DFT results

| Formula | Space group | System | Theory | Remark | Result |
|---|---|---|---|---|---|
| Al5Bi2AsSe3 | Pmm2, #25 | - | HSE06 | - | formation energy -0.52 eV/atom |
| LaPtI | P-3m1, #164 | (0001) biaxial strain, ε = +2.25% | HSE06+D3 | - | calculated smallest direct gap 1.475 eV; energy relative to the unstrained cell 7.627 meV/atom; mean in-plane stress, positive in tension 1.553 GPa |
| RbMgSbI6 | P312, #149 | - | r²SCAN+D3(BJ)-ATM | without LO-TO splitting | highest zone-center phonon frequency 212 cm-1 |
| PtNi7 | Fm-3m, #225 | - | AM05 | - | volume 11.0 Å³/atom |
| VBiO5 | C2/c, #15 | in the VSbO5 lattice | HSE06 | without LO-TO splitting | highest zone-center phonon frequency 965 cm-1 |
| In2Ga2PSb3 | Cm | - | r²SCAN+D3(BJ) | - | calculated band gap 0.38 eV |
| LiBeP | P-6m2 | - | MS2 | - | density of states within about 0.2 eV of the Fermi level 0.172 states/eV per atom; mean Fermi velocity 12.71 10⁵ m/s |
| BaSiP2O8 | C2/m, #12 | - | G0W0+BSE | - | refractive index at 589 nm with excitons 1.677 |
| Nb3SeTe8 | C2/m, #12 | sheared by +3.38% between the [100] and [010] axes | rVV10 | - | lowest optical phonon at the zone centre (negative if imaginary) -31.68 cm⁻¹ |
| HgPb2I2Cl2 | Cm | - | r2SCAN | - | formation energy -0.93 eV/atom |
| MoGeO2 | C2/m, #12 | - | LDA+SOC | - | calculated band gap 0.00 eV |
| AgNi2In | P63/mmc, #194 | - | r2SCAN | - | volume 15.1 Å³/atom |
| PbSi2Ge | Cm, #8 | - | HSE06 | - | formation energy 0.28 eV/atom |
| AuCuGaAl | Cmme, #67 | - | PBEsol | - | calculated band gap 0.00 eV |
| NaInRuH6 | P312, #149 | - | PBEsol | - | formation energy -0.13 eV/atom |
| Ti2PtAl3 | R-3m | - | r²SCAN-L | - | formation energy -0.68 eV/atom |